Computed values

Q: What does r2SCAN + Boltzmann transport with electron-phonon scattering give for SrBi3 [Pm-3m] (remark: this method missed its lab check; without dispersion, so weakly bound layers or chains may lie too far apart)?
A: The ρph(295 K) is 39.7 μΩ·cm and the λ_mfp at 295 K, from ρλ/ρe-ph is 3.27 nm.

Task: estimate the r2SCAN-D4//ωB97X-D3(BJ) result for the reactant complex of the gas-phase abstraction Ru(CH2CHCHCH2)(PhEt) + H → Ru(cyclo[C(CH2CH2)CHCHCHCHCH])(CH2CHCHCH2) + H2 (doublet; PhEt: ethylbenzene) (remark: not checked against measurements).
Answer: H − H(separated reactants) at 298 K -95.3 kJ mol⁻¹

Q: What does r2SCAN give for the Ge_In defect in c-indium(III) oxide (defect charge +1, at the In position coordinated by 6 oxygen atoms at 2.18 Å) (remark: such values missed their lab check, which had only other elements)?
A: The initial-state In 3d core-level binding-energy shift relative to the perfect crystal, averaged over 6 atoms 3.3 Å from the defect center is 0.44 eV and the initial-state In 3d core-level binding-energy shift relative to the perfect crystal, averaged over 3 atoms 3.8 Å from the defect center is 0.36 eV.

Task: estimate the ωB97M-V//ωB97X-D3(BJ) result for the gas-phase EI fragmentation TiCl3I + e⁻ → [TiCl2I]⁺ + Cl + 2e⁻ (remark: not checked against measurements).
Answer: thermochemical threshold Eth(0 K) 12.57 eV

Task: estimate the HISS result for the Cd_Si defect in β-silicon nitride [P6_3/m] (spin-polarized, total moment 1 μB at charge state -1 and 0 μB at charge state -2) (remark: such values missed their lab check).
Answer: ΔE_rel at q = -1, initial geometry q = -2 0.89 eV, Huang–Rhys factor in charge state -1, starting from the geometry of charge state -2 15, ħω_eff, charge state q = -1, along the -1/-2 configuration coordinate 52 meV, ΔE_rel at q = -2, initial geometry q = -1 0.99 eV, Huang–Rhys factor in charge state -2, starting from the geometry of charge state -1 15 and ħω_eff, charge state q = -2, along the -1/-2 configuration coordinate 60 meV

Q: What does r2SCAN give for an O atom (bonded to 4 In; 2.63 Å from the defect) at an O vacancy (charge 0; the missing O was bonded to 3 In and 1 Zn; nearest metals In at 1.7 Å, In at 2.1 Å, Zn at 2.4 Å, In at 2.7 Å and Zn at 3.1 Å) in amorphous InGaZnO_x (In/Ga/Zn molar ratio 4/2/3) (remark: not checked against measurements; a learned potential made the glass; it may ionize in a larger cell; with the core hole its sign may differ)?
A: The initial-state O 1s core-level binding energy shift relative to the O average in the defect-free film is 0.03 eV and the initial-state contribution to the O 1s binding energy shift, referenced to the same atom with no defect present is 0.20 eV.

Task: estimate the r2SCAN-D4//ωB97X-D3(BJ) result for the gas-phase ion-pair formation e⁻ + AlF3(NHMe2) → AlF2(NHMe2)⁺ + F⁻ + e⁻ (remark: not checked against measurements).
Answer: thermochemical threshold Eth(0 K) 9.87 eV

Q: What does transition-state theory on ωB97M(2)//PBE0-D3(BJ) give for the gas-phase reaction Ga(tBu)3 → GaH(tBu)2 + Me2C=CH2 (remark: not checked against measurements)?
A: The base-10 logarithm of the high-pressure limiting rate constant (in s⁻¹) at 200 °C is -3.0, the base-10 logarithm of the high-pressure limiting rate constant (in s⁻¹) at 300 °C is -0.1 and the base-10 logarithm of the high-pressure limiting rate constant (in s⁻¹) at 400 °C is 2.0.

Task: estimate the PBE0-D3(BJ) result for gaseous VCl3(SMe).
Answer: V-Cl internuclear separation (center-ligand) 2.143 Å, V-S internuclear separation (center-ligand) 2.160 Å, intrinsic atomic orbital (IAO) charge of the central V atom 1.08 e and Bader charge of the central V atom 1.78 e

Q: What does transition-state theory on optB88-vdW//r2SCAN+rVV10 give for the reaction CF3COOH → C2OF3* + O* + H* (in which further bonds part too) on clean (110) surface of tungsten (cell footprint 1.13 nm², gas pressure set to 10 Pa) (remark: r2SCAN+rVV10 missed its lab check on sticking probabilities)?
A: The Arrhenius activation energy at 250 °C, relative to the adsorbed state is 0.50 eV, the log10 of the rate constant from the adsorbed state in s⁻¹ at 250 °C is 8.5 and the log10 of the reactive sticking coefficient at 250 °C is 0.0.

Q: What does rev-vdW-DF2 give for SiCl3CH3_ad → SiCl2CH3_ad + Cl_ad on RhSi(011) (MnP-type, Si-terminated, axes b < a < c) (remark: not checked against measurements)?
A: The ΔEr (each adsorbed species calculated separately) is -1.10 eV.

Q: What does a collision-limit estimate on PBE0-D3(BJ) give for the gas-phase reaction SiEt(OMe)3 → SiEt(OMe)2 + OMe (remark: not checked against measurements)?
A: The log10 of the upper-bound first-order rate constant (s⁻¹) in the high-pressure limit at 200 °C is -33.3, the log10 of the upper-bound first-order rate constant (s⁻¹) in the high-pressure limit at 300 °C is -24.1 and the log10 of the upper-bound first-order rate constant (s⁻¹) in the high-pressure limit at 400 °C is -17.6.

Task: estimate the transition-state theory on r2SCAN+rVV10 result for the reaction O-H* + WOCl4 → O-WOCl3* + HCl on non-crystalline Al2O3 with 7.2 surface OH groups per square nanometer (cell footprint 1.11 nm², gas pressure set to 10 Pa) (remark: not checked against measurements; one patch of a glass that a learned potential made; other bonds change too; the slab has a lower form).
Answer: activation energy from the local Arrhenius slope for gaseous product desorption at 250 °C 0.42 eV, log10 of the frequency factor for desorption of the gaseous product in s⁻¹ at 250 °C 14.2 and base-10 logarithm of the product desorption rate constant in s⁻¹ at 250 °C 10.2

Q: What does ωB97X-D3(BJ) give for gaseous GeCl3(OiPr)⁺ (doublet, cation of: trichloro(isopropoxy)germane) (remark: the ion is at best metastable)?
A: The shortest Ge–Cl bond length (central atom to ligand) is 2.075 Å, the largest Ge–Cl separation between centre and ligand is 2.086 Å, the d(Ge–O) is 1.889 Å, the Cl-Ge-Cl bond angle (min.) is 114 degrees, the largest chlorine–germanium–chlorine bond angle is 116 degrees and the smallest Cl–Ge–O valence angle is 102 degrees.

Task: estimate the r2SCAN with HSE06 band edges result for the Si_N defect in ordered In0.125Al0.875N [Cm] (ordered alloy, Wyckoff position 2a, coordinated by 4 Al at an average distance of 1.94 Å) (remark: such peaks were too low in GaN; this method missed its lab check on levels).
Answer: vertical emission energy for radiative hole capture by the -1 state 2.15 eV

In the lab, SnO2 (P42/mnm) shows a thermal conductivity of 51.4 W/(m K) (tetragonal, single crystal, along c, 298 K, laser flash).
Task: estimate the r2SCAN + Boltzmann transport (3- and 4-phonon and isotope scattering) result for rutile SnO2 [P42/mnm] (remark: not checked against measurements).
Answer: κ_lat perpendicular to c at 300 K 40.7 W/(m·K) and lattice contribution to the thermal conductivity in the c direction at 300 K 60.0 W/(m·K)

Task: estimate the r2SCAN+rVV10 result for HfCl4 adsorbate on Ge(111) with a complete Ge–H termination layer (molecularly adsorbed at 0.80 per nm²).
Answer: shortest Hf-H bond length between adsorbate and surface 2.35 Å and largest Hf-Cl bond length change, adsorbed minus free molecule 0.018 Å

Task: estimate the ωB97M-V//r2SCAN+rVV10 result for the etch step (*Ge)Ge(OH)3 + H2O(g) + H2O(g) → *GeH + Ge(OH)4(g) + H2O(g) (H2O breaking the last Ge-Ge back bond, with a second H2O as the proton's relay; once the site has reacted with 2 H2O) on Si0.5Ge0.5(100)-(2×1), with one H on each dimer atom (1.22 nm² cell) (remark: not checked against measurements; one random arrangement of the alloy).
Answer: E_ads of both molecules together before reaction (negative if bound) -0.92 eV, reaction energy at infinite separation of both reactants and products 0.26 eV, reaction energy from the separated reactants to the adsorbed products, before desorption -0.66 eV and energy to desorb both gaseous products 0.92 eV

Task: estimate the LAK on r2SCAN geometries result for an H atom (neighbours Ga at 1.80 Å (which has 4 O), Zn at 1.80 Å (4 O), Zn at 1.97 Å (4 O); nearest O at 2.39 and 2.40 Å) at interstitial H (charge -1; as H on metal; nearest metals Ga at 1.8 Å, Zn at 1.8 Å, Zn at 2.0 Å, Ga at 2.7 Å and In at 3.5 Å) in a-InGaZnO4 model prepared by cooling at 270 K/ps (remark: such values missed their lab check, which had only other elements; a learned potential made the glass; usually not the lowest form at this charge).
Answer: ²H quadrupolar coupling constant (C_Q) 0.048 MHz and electric-field-gradient (EFG) asymmetry η 0.58

Task: estimate the r2SCAN result for wurtzite AlN with La on 8.33% of the cation sites (stress-free, one quasi-random Al44La4N48 cell, uniform polarization reversal through the layered hexagonal structure) (remark: the same calculation in r2SCAN+rVV10 missed its lab check; real films switch at far lower fields).
Answer: Ec (intrinsic, max. path slope, forward) 32.9 MV/cm and Ec,int from the path's maximum slope, backward direction 32.5 MV/cm

Q: What does HISS give for the v_O–Sn_Hf complex in monoclinic hafnia [P2_1/c] (oxygen site having 3 hafnium neighbours, mean distance 2.08 Å, excess of spin-up over spin-down worth 0 μB at charge +2 and 1 μB at charge +1, charge +1 relaxed to a metastable form) (remark: one charge is never the lowest (negative U); the host also self-traps holes; such values missed their lab check)?
A: The Eem for hole capture at q = +1 (vertical, if radiative) is 2.32 eV and the vertical hole photoionization energy of the defect in charge state +2 is 5.73 eV.

Q: What does PBEsol at r2SCAN's lattice give for the H_i–Sn_Ga complex in gallium nitride (GaN) (charge 0, Cs symmetry, local vibrational mode: the 2nd highest of 3)?
A: The harmonic frequency calculated in the 72-atom host supercell with one k-point is 1261 cm^-1.

Task: estimate the B3LYP-D4/C-PCM with no outer waters result for the [Ni(C10H12N2O8)(H2O)]²⁻ anion in water (octahedral, triplet, ligand bound by 2 amine N and 3 carboxyl O; ligand, in any protonation state: ethylenediaminetetraacetate) (remark: a species may have a lower form).
Answer: Ni–O(carboxy) bond length, shortest 2.051 Å, longest Ni–O(carboxyl) bond length 2.097 Å, shortest bond length from Ni to the ligand's amine N 2.102 Å, longest bond length from Ni to the ligand's amine N 2.199 Å and bond length R(Ni–OH₂) 2.087 Å

Task: estimate the r2SCAN with spin–orbit coupling result for LuAuGe [P63mc] (r2SCAN structure).
Answer: resistivity–mean free path product for transport along a, constant-λ approximation 114 ×10⁻¹⁶ Ω m², ρ₀λ product along c (constant mean free path approximation) 210 ×10⁻¹⁶ Ω m² and resistivity × mean free path (constant MFP, based on direction-averaged conductivity) 135 ×10⁻¹⁶ Ω m²